DFT results

SrMgZrPt2 (I-4m2)
functional: DFT (PBEsol)
lowest optical phonon at the zone centre (negative if imaginary): 92.64 cm⁻¹
resistivity from phonons at 300 K (in the basal plane): 44.82 μΩ cm
resistivity from phonons at 300 K (along c): 52.44 μΩ cm
electron-phonon coupling constant λ: 0.391
electrons' mean free path at 300 K: 4.289 nm

AuRhS2 (R-3m)
functional: DFT-LDA
volume: 18.2 Å³/atom

Sr3SbBr3 (Pm-3m)
functional: SG4
lowest optical phonon at the zone centre (negative if imaginary): 35.89 cm⁻¹
mean electronic relative permittivity: 4.995
long-wavelength refractive index (mean over directions): 2.235
birefringence (extraordinary less ordinary index): 0.000

MgIr3 (Imm2), biaxially strained by -2.25% in the (001) plane
functional: DFT (PBEsol)
density of states within about 0.2 eV of the Fermi level: 0.452 states/eV per atom
mean Fermi velocity: 5.710 10⁵ m/s
energy relative to the unstrained cell: 24.88 meV/atom
mean in-plane stress, positive in tension: -13.02 GPa

CdGeIn4O8 (R3m)
functional: r2SCAN meta-GGA
elastic Debye temperature: 269.4 K

TiP-type MoC, at 4 gigapascals
functional: HSE06 hybrid DFT
lowest optical phonon at the zone centre (negative if imaginary): 158.7 cm⁻¹

Hf2WSi6 (C222)
functional: DFT (PBEsol)
lowest optical phonon at the zone centre (negative if imaginary): 90.47 cm⁻¹
electron-phonon coupling constant λ: 0.250
electrons' mean free path at 300 K: 14.79 nm

RbMgH2F (P4/mmm)
functional: HSE06 hybrid DFT
remark: without LO-TO splitting
highest zone-center phonon frequency: 1058 cm-1

NaBaAs (P-6m2)
functional: DFT (PBEsol)
volume: 30.2 Å³/atom

BaCaHg2Al2 (P-3m1)
functional: HSE06 hybrid DFT
elastic constant C33: 61.99 GPa
elastic constant C44: 24.03 GPa
Poisson's ratio (Hill average): 0.204
longitudinal speed of sound in a polycrystal: 3.660 km/s
transverse speed of sound in a polycrystal: 2.233 km/s
elastic Debye temperature: 244.3 K

Ni2PtAg3Bi6 (R-3), biaxially strained by -1% in the (0001) plane
functional: r2SCAN meta-GGA
lattice constant a: 7.466 Å
lattice constant c: 17.20 Å
density: 11.34 g/cm³
mean distance to the nearest neighbour: 2.765 Å
shortest distance from Pt to its first shell of neighbours: 2.833 Å
longest distance from Pt to its first shell of neighbours: 2.868 Å

Ca4OS3 (Pmn21), +2.4% shear strain between [100] and [010]
functional: PET-MAD-S 1.6 (machine-learned potential)
remark: without LO-TO splitting
highest zone-center phonon frequency: 375 cm-1

BaSeI (Immm)
functional: rVV10
remark: doubtful
hole mass (harmonic mean over directions): 1.942 m_e

LiHfNO (Pmmn)
functional: BLYP
volume: 11.3 Å³/atom

FeCo4Pd (P3m1)
functional: r2SCAN meta-GGA
density: 9.295 g/cm³
mean distance to the nearest neighbour: 2.461 Å
lattice constant a: 2.596 Å
lattice constant c: 12.18 Å
mean distance from the Pd site to its 12 nearest neighbours: 2.626 Å

Ag4Al (I4/m)
functional: r2SCAN meta-GGA
volume: 16.8 Å³/atom

Sn2SiGe2 (R3m), at 4 gigapascals
functional: r2SCAN meta-GGA
lowest optical phonon at the zone centre (negative if imaginary): 28.93 cm⁻¹

Sn3Bi2Se6 (P-31m)
functional: HSE06 hybrid DFT
calculated band gap: 0.00 eV

Mg3Cu2In (P4/mmm), biaxially strained by +1.5% in the (001) plane
functional: PBEsol+SOC
density of states within about 0.2 eV of the Fermi level: 0.301 states/eV per atom

Ba4Ge3O10 (I4/mmm), -1.5% uniaxial strain parallel to [110]
functional: HSE06 hybrid DFT
mean transverse strain: 0.323 %

ZrHf2S2Se4 (P3m1)
functional: rVV10
elastic constant C13: 11.36 GPa
elastic constant C33: 43.05 GPa
elastic constant C44: 10.61 GPa
Poisson's ratio (Hill average): 0.238

BaScAgSe3 (Cmcm)
functional: r2SCAN meta-GGA
calculated band gap: 1.22 eV

GeSi7 (Cmm2), on the lattice of SnSi7
functional: r2SCAN meta-GGA
mean distance to the nearest neighbour: 2.402 Å
mean distance from the Ge site to its 4 nearest neighbours: 2.455 Å

Mo6PtCu (Pm-3)
functional: BEEF-vdW
formation energy: 0.03 eV/atom

Ac2YTl3Te6 (C2/m), +2% biaxial strain in the (010) plane, other dimensions held
functional: DFT (PBEsol)
energy relative to the unstrained cell: 6.439 meV/atom
mean in-plane stress, positive in tension: 1.339 GPa

Cu2Zn3 (P-3m1)
functional: PET-OMAD-S (machine-learned potential)
bulk modulus: 101 GPa

Pb3Si2C3 (Fmm2)
functional: vdW-DF2
volume: 22.9 Å³/atom

In2GaBSb2As2 (Pmm2), lattice fixed to that of In2GaBSb2P2
functional: DFT-LDA
density of states within about 0.2 eV of the Fermi level: 0.110 states/eV per atom

LiTiZnGa (Pmmm)
functional: vdW-DF-cx
formation energy: -0.33 eV/atom

BaZnSn (C2/m)
functional: PET-OMat-S (machine-learned potential)
lowest optical phonon at the zone centre (negative if imaginary): 48.41 cm⁻¹

Cs2KLa3Te3Se3 (P1)
functional: PET-MAD-S 1.6 (machine-learned potential)
volume: 38.5 Å³/atom

ScInS2 (R-3m)
functional: r2SCAN meta-GGA
lattice constant a: 3.758 Å
lattice constant c: 22.30 Å
density: 4.091 g/cm³
mean distance to the nearest neighbour: 2.738 Å